Simulation summary

ωB97X-D3(BJ) run on transition state of the gas-phase protolysis Ru(EtCp)(dmpd) + CH3OH → Ru(CH3O)(dmpd) + EtCpH, singlet path; EtCpH: 1-ethylcyclopentadiene, dmpd: 2,4-dimethylpentadienyl finished: H-C distance (forming bond) = 1.31 Å, H-C Mayer bond order (forming bond) = 0.57